Computed values

Q: What does PET-OMat-S (machine-learned potential) give for Hf8Co4Sn3Sb in No. 8?
A: The average volume per atom is 20 Å^3/atom.

Q: What does DFT (r2SCAN) give for Ti5CuAl4 in P4/mmm?
A: The average volume per atom is 16 Å^3/atom.

Task: estimate the DFT (r2SCAN) result for LiLuTe2 in No. 164.
Answer: average volume per atom 28 Å^3/atom

Task: estimate the DFT-PBEsol result for Cd5SeS2Te2 in No. 8.
Answer: average volume per atom 29 Å^3/atom

Q: What does PET-MAD-S 1.6 (machine-learned potential) give for SrPdAuSn2 in No. 129?
A: The average volume per atom is 24 Å^3/atom.

Q: What does DFT-PBEsol give for Pd3AsSe in C2/m?
A: The average volume per atom is 17 Å^3/atom.

Q: What does DFT (r2SCAN) give for VCrPt2 in No. 123 (remark: doubtful)?
A: The average volume per atom is 14 Å^3/atom.

Task: estimate the rev-vdW-DF2 result for HfSnS2Te2 in No. 10.
Answer: average volume per atom 27 Å^3/atom

Q: What does DFT-PBEsol give for Sc3Ga2N5 in No. 71?
A: The average volume per atom is 11 Å^3/atom.

Q: What does DFT (r2SCAN) give for PbClBr in Pnma?
A: The average volume per atom is 28 Å^3/atom.

Task: estimate the hybrid DFT (HSE06) result for La4Hf2TiO12 in No. 148.
Answer: average volume per atom 13 Å^3/atom

Task: estimate the PET-OMat-S (machine-learned potential) result for BaNi3 in No. 166.
Answer: average volume per atom 20 Å^3/atom

Q: What does DFT-PBEsol give for Hf2Zr4Pt3AuNi2Al6 in No. 8?
A: The average volume per atom is 17 Å^3/atom.

Task: estimate the PET-OMat-S (machine-learned potential) result for Ir2Co3Ag in Pmm2.
Answer: average volume per atom 13 Å^3/atom

Task: estimate the r2SCAN+SOC result for Rh6Zn5B in No. 71.
Answer: average volume per atom 13 Å^3/atom

Q: What does r2SCAN+D3(BJ) give for SiS (silicon(II) sulfide) in No. 74?
A: The average volume per atom is 24 Å^3/atom.